First-principles data

formula; case; functional; remark; result
clean rutile SnO2(110); ordered monolayer of the phosphonic acid C11H25O4P (R-PO(OH)2 → RPO3H* + H*, R = 11-hydroxyundecyl, H* on a surface anion), molecular coverage 2.33 nm⁻², 1 per periodic cell; rev-vdW-DF2; "sensitive to the slab's thickness; protons moved, so the layer isn't quite the equation's product"; "number of gauche bonds in the tails 0 per cell; mean number of bonds to the surface 2 per molecule; mean bond length from the molecule's O to the surface's Sn 2.06 Å"
clean h-La2O3(0001) surface; ordered monolayer of the thiol C12H26S (R-SH → RS* + H*, R = dodecyl, H* on a surface anion), molecular coverage 4.99 nm⁻², 2 per periodic cell; rev-vdW-DF2; includes a rearrangement of the surface; "number of gauche bonds in the tails 0 per cell; mean number of bonds to the surface 3 per molecule; mean bond length from the molecule's S to the surface's La 3.08 Å"
bare Co(0001); ordered monolayer of the phosphonic acid C6H6F9O3P (R-PO(OH)2 → RPO3H* + ½ H2, R = 1H,1H,2H,2H-perfluorohexyl), 2.72 molecules per nm², 1 per cell; rev-vdW-DF2; -; "number of gauche bonds in the tails 0 per cell; mean number of bonds to the surface 3 per molecule; mean bond length from the molecule's O to the surface's Co 2.10 Å"
bare (-111) surface of the monoclinic polymorph of ZrO2; ordered monolayer of the thiol C12H23F3S (R-SH → RS* + H*, R = 12,12,12-trifluorododecyl, H* on a surface anion), molecular coverage 2.25 nm⁻², 1 per periodic cell; rev-vdW-DF2; -; "number of gauche bonds in the tails 0 per cell; mean number of bonds to the surface 2 per molecule; mean bond length from the molecule's S to the surface's Zr 2.75 Å"
clean ruthenium (0001) surface; ordered monolayer of the phosphonic acid C18H39O3P (R-PO(OH)2 → RPO3H* + ½ H2, R = octadecyl), molecular coverage 3.17 nm⁻², 1 per periodic cell; rev-vdW-DF2; -; "number of gauche bonds in the tails 0 per cell; mean number of bonds to the surface 3 per molecule; mean bond length from the molecule's O to the surface's Ru 2.24 Å"
uncoated TiC(100) substrate; ordered monolayer of the phosphonic acid C4H11O3P (R-PO(OH)2 → RPO3H* + ½ H2, R = butyl), molecular coverage 3.06 nm⁻², 2 per periodic cell; rev-vdW-DF2; -; "number of gauche bonds in the tails 0 per cell; mean number of bonds to the surface 2 per molecule; mean bond length from the molecule's O to the surface's Ti 2.06 Å"
hydroxylated α-Al2O3(1-102) (terminal OH: 4.1 per nm², bridging OH: 4.1 per nm²); ordered monolayer of the silanetriol C12H28O3Si (O-H* + R-Si(OH)3 → O-Si(OH)2R* + H2O, R = dodecyl), molecular coverage 4.11 nm⁻², 1 per periodic cell; rev-vdW-DF2; "the silanes aren't cross-linked; protons moved, so the layer isn't quite the equation's product"; "number of gauche bonds in the tails 0 per cell; mean number of bonds to the surface 2 per molecule; bond length from the molecule's Si to the surface's O 1.63 Å; bond length from the molecule's O to the surface's Al 1.79 Å"
clean β-Mo2N (001) surface; ordered monolayer of the phosphonic acid C12H27O3P (R-PO(OH)2 → RPO3H* + ½ H2, R = dodecyl), molecular coverage 3.69 nm⁻², 2 per periodic cell; rev-vdW-DF2; "r2SCAN+rVV10's magnetism here may be an artefact; protons moved, so the layer isn't quite the equation's product"; "number of gauche bonds in the tails 0 per cell; mean number of bonds to the surface 3 per molecule; mean bond length from the molecule's O to the surface's Mo 2.17 Å"
clean platinum (111) surface; ordered monolayer of the carboxylic acid C12H24O3 (R-COOH → RCOO* + ½ H2, R = 11-hydroxyundecyl), molecular coverage 5 nm⁻², 1 per periodic cell; rev-vdW-DF2; -; "number of gauche bonds in the tails 0 per cell; mean number of bonds to the surface 2 per molecule; mean bond length from the molecule's O to the surface's Pt 2.12 Å"
bare MgO(100); ordered monolayer of the carboxylic acid C13H26O2 (R-COOH → RCOO* + H*, R = dodecyl, H* on a surface anion), 3.25 molecules per nm², 2 per cell; rev-vdW-DF2; -; "number of gauche bonds in the tails 0 per cell; mean number of bonds to the surface 2 per molecule; mean bond length from the molecule's O to the surface's Mg 2.08 Å"
clean aluminum (111) surface; ordered monolayer of the thiol C10H5F17S (R-SH → RS* + ½ H2, R = 1H,1H,2H,2H-perfluorodecyl), molecular coverage 2.9 nm⁻², 1 per periodic cell; rev-vdW-DF2; -; "number of gauche bonds in the tails 0 per cell; mean number of bonds to the surface 2 per molecule; mean bond length from the molecule's S to the surface's Al 2.46 Å"
clean nickel (111) surface; ordered monolayer of the amine C18H39N (R-NH2 → RNH2*, R = octadecyl), molecular coverage 4.81 nm⁻², 1 per periodic cell; rev-vdW-DF2; -; "number of gauche bonds in the tails 0 per cell; mean number of bonds to the surface 1 per molecule; bond length from the molecule's N to the surface's Ni 2.04 Å"